First-principles data

monoclinic Ba1 Na4 Se6 Si2 (C2, monoclinic) by r²SCAN+rVV10 -> nearest-neighbour Si–Se distance 2.28 Å, nearest-neighbour Na–Se distance 2.89 Å, nearest-neighbour Ba–Se distance 3.23 Å